Calculated properties

Formula	Case	Method	Remark	Result
gaseous BH3	name: borane	ωB97X-D3(BJ)	-	Hirshfeld charge on B 0.18 e; Hirshfeld (stockholder) charge of each H atom -0.06 e
gaseous BMe(AsH3)⁺	doublet, cation of: (arsine)(methyl)boron	ωB97X-D3(BJ)	-	Hirshfeld charge on B 0.21 e; charge on the methyl ligand from Hirshfeld population analysis 0.11 e; Hirshfeld charge on the arsine ligand 0.68 e; unpaired spin population on boron from Hirshfeld analysis 0.70; Hirshfeld spin population on the methyl ligand 0.10; Hirshfeld spin population on the arsine ligand 0.19
gaseous BH2(SiH3)⁻	doublet, anion of: (silyl)borane	ωB97X-D3(BJ)	-	Hirshfeld charge on B -0.34 e; Hirshfeld partial charge of each terminal H ligand at the B center -0.14 e; net Hirshfeld charge of the SiH3 fragment -0.39 e; unpaired spin population on boron from Hirshfeld analysis 0.64; Hirshfeld spin population on each terminal H atom bonded to the central B 0.05; Hirshfeld spin population on the SiH₃ ligand 0.26
gaseous BF(NH2)2⁺	doublet, cation of: diaminofluoroborane	ωB97X-D3(BJ)	-	Hirshfeld charge on B 0.37 e; Hirshfeld charge on F -0.11 e; Hirshfeld charge on each NH2 ligand 0.37 e; unpaired spin population on boron from Hirshfeld analysis -0.01; unpaired spin population on fluorine from Hirshfeld analysis -0.02; Hirshfeld spin population per amido ligand 0.51
gaseous BCl(PH3)⁻	doublet, rearranged, anion of: chloro(phosphine)boron	ωB97X-D3(BJ)	-	Hirshfeld charge on B -0.25 e; Hirshfeld charge on Cl -0.31 e; unpaired spin population on boron from Hirshfeld analysis 0.65; unpaired spin population on chlorine from Hirshfeld analysis 0.11
gaseous B(vinyl)	name: vinylboron	ωB97X-D3(BJ)	-	Hirshfeld charge on B -0.01 e; Hirshfeld charge of the vinyl ligand 0.01 e
gaseous BCl2(OEt)⁺	doublet, cation of: dichloro(ethoxy)borane	ωB97X-D3(BJ)	-	Hirshfeld charge on B 0.26 e; Hirshfeld (stockholder) charge of each Cl atom 0.09 e; Hirshfeld charge on the ethoxy ligand 0.55 e; unpaired spin population on boron from Hirshfeld analysis 0.01; Hirshfeld atomic spin population of each Cl 0.06; Hirshfeld spin on the OEt group 0.88
gaseous BH(OiPr)	name: hydrido(isopropoxo)boron	ωB97X-D3(BJ)	-	Hirshfeld charge on B 0.08 e; Hirshfeld charge on the terminal H atom bonded to the central B -0.05 e; q_Hirshfeld(OiPr) -0.03 e; unpaired spin population on boron from Hirshfeld analysis 0.77; Hirshfeld spin population of the monatomic H ligand on the central B 0.09; spin population on the O-i-Pr fragment from Hirshfeld analysis 0.14
gaseous BCl2(NH3)⁻	singlet, in loosely held pieces, anion of: amminedichloroboron	ωB97X-D3(BJ)	-	Hirshfeld charge on B -0.31 e; Hirshfeld (stockholder) charge of each Cl atom -0.31 e
gaseous BHMe2	name: dimethylborane	ωB97X-D3(BJ)	-	Hirshfeld charge on B 0.18 e; Hirshfeld charge on the terminal H atom bonded to the central B -0.06 e; Hirshfeld charge on each CH3 ligand -0.06 e
gaseous BHEt2	name: diethylborane	ωB97X-D3(BJ)	-	Hirshfeld charge on B 0.18 e; Hirshfeld charge on the terminal H atom bonded to the central B -0.07 e; Hirshfeld charge of each ethyl fragment -0.05 e
gaseous BHF⁺	singlet, cation of: fluorohydridoboron	ωB97X-D3(BJ)	-	Hirshfeld charge on B 0.80 e; Hirshfeld charge on H 0.13 e; Hirshfeld charge on F 0.08 e
gaseous BHBr2⁺	doublet, cation of: dibromoborane	ωB97X-D3(BJ)	-	Hirshfeld charge on B 0.24 e; Hirshfeld charge on H 0.03 e; Hirshfeld (stockholder) charge of each Br atom 0.37 e; unpaired spin population on boron from Hirshfeld analysis 0.01; unpaired spin population on hydrogen from Hirshfeld analysis 0.00; Hirshfeld atomic spin population of each Br 0.49
gaseous BEt2⁻	singlet, anion of: diethylboron	ωB97X-D3(BJ)	-	Hirshfeld charge on B -0.33 e; Hirshfeld charge of each ethyl fragment -0.33 e
gaseous BF(OH)⁻	singlet, anion of: fluoro(hydroxo)boron	ωB97X-D3(BJ)	-	Hirshfeld charge on B -0.45 e; Hirshfeld charge on F -0.28 e; OH group charge (Hirshfeld) -0.28 e
gaseous BH(NHMe)2⁺	doublet, cation of: bis(methylamino)borane	ωB97X-D3(BJ)	-	Hirshfeld charge on B 0.22 e; Hirshfeld charge on the terminal H atom bonded to the central B -0.02 e; Hirshfeld charge on each methylamido ligand 0.40 e; unpaired spin population on boron from Hirshfeld analysis -0.04; Hirshfeld spin population of the monatomic H ligand on the central B -0.01; Hirshfeld spin population on each methylamido ligand 0.52
gaseous BCl3(PMe3)⁺	doublet, in loosely held pieces, cation of: trichloro(trimethylphosphine)boron	ωB97X-D3(BJ)	-	Hirshfeld charge on B 0.17 e; minimum Hirshfeld charge on a single Cl atom -0.03 e; maximum Hirshfeld partial charge among the Cl atoms 0.01 e; unpaired spin population on boron from Hirshfeld analysis 0.00; least positive Hirshfeld spin population of any chlorine atom 0.00; max. Hirshfeld spin on any one Cl atom 0.05
gaseous BH2(NHMe)	name: (methylamino)borane	ωB97X-D3(BJ)	-	Hirshfeld charge on B 0.11 e; Hirshfeld partial charge of each terminal H ligand at the B center -0.07 e; Hirshfeld charge on the methylamido ligand 0.02 e
gaseous BCl2(NH3)⁺	singlet, cation of: amminedichloroboron	ωB97X-D3(BJ)	-	Hirshfeld charge on B 0.26 e; Hirshfeld (stockholder) charge of each Cl atom 0.07 e; Hirshfeld charge of the ammine ligand 0.60 e
gaseous BMe2(NH3)⁻	singlet, in loosely held pieces, anion of: amminedimethylboron	ωB97X-D3(BJ)	the ion is at best metastable	Hirshfeld charge on B -0.24 e